DFT results

[Ba(OH)2(H2O)5] species in an aqueous medium, distorted capped trigonal prismatic, singlet / ωB97M-V/SMD//B3LYP-D4 with no outer waters / IAO partial charge of Ba 1.87 e / average IAO charge per hydroxide ligand -0.78 e / IAO group charge averaged over the water ligands -0.06 e / highest IAO charge on any H atom 0.424 e
monocation [BaCl(H2O)7]⁺ in water solution, distorted dodecahedral, singlet / ωB97M-V/SMD//B3LYP-D4 with no outer waters / IAO partial charge of Ba 1.84 e / Cl ligand charge (IAO) -0.81 e / IAO group charge averaged over the water ligands 0.00 e / highest IAO charge on any H atom 0.425 e